DFT results

* CoPd2Pt2Ni4 (Imm2): PET-OMat-S (machine-learned potential) compression modulus 185 GPa
* tetragonal Nb4Mo (I4/m): PBEsol compression modulus 198 GPa
* orthorhombic SrCaCuN (Cmcm): PBEsol compression modulus 49 GPa
* monoclinic Nb10Mo (C2/m): MACE-MPA-0 (machine-learned potential) compression modulus 185 GPa
* monoclinic ordered Sr2SnSb0.5P1.5 (Cm): PET-OMat-S (machine-learned potential) compression modulus 37 GPa
* triclinic Se5S3 (P1): rev-vdW-DF2 compression modulus 15 GPa
* Ba2MgF6 (I4/mmm): SevenNet-0 (machine-learned potential) compression modulus 56 GPa
* CaSbO4 (P-1): MACE-MPA-0 (machine-learned potential) compression modulus 91 GPa
* tetragonal silver lanthanum double molybdate (I-4): PBEsol compression modulus 81 GPa
* monoclinic Rh3Co5 (P2/m): SevenNet-0 (machine-learned potential) compression modulus 177 GPa
* monoclinic Ti8AlSb2 (C2/m): PET-MAD-S 1.6 (machine-learned potential) compression modulus 94 GPa
* orthorhombic CaLa2Ag5Au (Amm2): PET-OMat-S (machine-learned potential) compression modulus 48 GPa
* In4GeS3 (I4/mmm): PBEsol compression modulus 68 GPa
* tetragonal SrMg6In2 (P4/mmm): r2SCAN compression modulus 39 GPa
* hexagonal Y3RhIn2Al3 (P-62m): PBEsol compression modulus 86 GPa
* rhombohedral Ta5Ga2C3 (R-3m): SevenNet-l3i5 (machine-learned potential) compression modulus 214 GPa
* rhombohedral MnFe2Pd3Ni3 (R32): MACE-MPA-0 (machine-learned potential) compression modulus 152 GPa
* Sr2BaCa3N2Sb2 (Fmmm): r2SCAN compression modulus 53 GPa
* hexagonal In3P2As (P6_3mc): PET-OMat-S (machine-learned potential) compression modulus 53 GPa
* trigonal CdZn2S2Te (P3m1): Stillinger-Weber (force field) compression modulus 83 GPa
* orthorhombic BaLaNiO4 (Cmcm): PET-OMAD-S (machine-learned potential) compression modulus 127 GPa
* Mg2Zn3Se5 (I-4m2): PBEsol compression modulus 57 GPa
* tetragonal PoGa2Se4 (I4/m): PET-MAD-S 1.6 (machine-learned potential) compression modulus 23 GPa
* trigonal Li2NiCu9 (P-3m1): r2SCAN compression modulus 129 GPa